Computed values

* gas-phase reaction B(OiPr)3 + NH3 → B(NH2)(OiPr)2 + iPrOH: PBE0-D3(BJ) absolute wavenumber of the transition state's imaginary normal mode 1290 cm^-1, d(N-H) of the breaking bond in the transition state 1.300 Å, d(B-O) of the breaking bond in the transition state 1.678 Å, forming O-H bond length in the transition state 1.197 Å, forming B-N bond length in the transition state 1.585 Å
* the gas-phase reaction Sn(nBu)Cl3 → SnHCl3 + C4H8, C4H8: 1-butene: PBE0-D3(BJ) absolute wavenumber of the transition state's imaginary normal mode 866 cm^-1, d(C-H) of the breaking bond in the transition state 1.811 Å, d(Sn-C) of the breaking bond in the transition state 2.230 Å, forming Sn-H bond length in the transition state 1.823 Å
* the gas-phase reaction W(OiPr)6 + NH3 → W(NH2)(OiPr)5 + iPrOH: PBE0-D3(BJ) absolute wavenumber of the transition state's imaginary normal mode 509 cm^-1, d(N-H) of the breaking bond in the transition state 1.341 Å, d(W-O) of the breaking bond in the transition state 2.384 Å, forming O-H bond length in the transition state 1.111 Å, forming W-N bond length in the transition state 2.194 Å
* gas-phase reaction ZnCl(OEt) → ZnHCl + MeCHO: PBE0-D3(BJ) absolute wavenumber of the transition state's imaginary normal mode 609 cm^-1, d(C-H) of the breaking bond in the transition state 1.659 Å, d(Zn-O) of the breaking bond in the transition state 1.991 Å, forming Zn-H bond length in the transition state 1.641 Å
* gas-phase reaction Sb(NHtBu)3 → Sb(NH2)(NHtBu)2 + Me2C=CH2: PBE0-D3(BJ) absolute wavenumber of the transition state's imaginary normal mode 913 cm^-1, d(C-H) of the breaking bond in the transition state 1.714 Å, d(N-C) of the breaking bond in the transition state 1.574 Å, forming N-H bond length in the transition state 1.129 Å
* the gas-phase reaction La(OEt)3 → La(OH)(OEt)2 + C2H4: PBE0-D3(BJ) absolute wavenumber of the transition state's imaginary normal mode 1258 cm^-1, d(C-H) of the breaking bond in the transition state 1.639 Å, d(O-C) of the breaking bond in the transition state 1.614 Å, forming O-H bond length in the transition state 1.101 Å
* the gas-phase reaction Ca(OiPr)2 → Ca(OH)(OiPr) + propene: PBE0-D3(BJ) absolute wavenumber of the transition state's imaginary normal mode 681 cm^-1, d(C-H) of the breaking bond in the transition state 1.701 Å, d(O-C) of the breaking bond in the transition state 1.574 Å, forming O-H bond length in the transition state 1.062 Å
* gas-phase reaction Nb(NtBu)(NEt2)3 → Nb(NtBu)H(NEt2)2 + EtN=CHMe: PBE0-D3(BJ) absolute wavenumber of the transition state's imaginary normal mode 74 cm^-1, d(C-H) of the breaking bond in the transition state 2.088 Å, d(Nb-N) of the breaking bond in the transition state 2.452 Å, forming Nb-H bond length in the transition state 1.837 Å